{"formula": "Li2AgAlN2", "sg": "Pmn21", "case": "under 12 GPa pressure", "xc": "DFT (PBE)", "distance from Ag to its farthest first-shell neighbor [angstrom]": 2.906, "(V − V0)/V0 [%]": -9.288}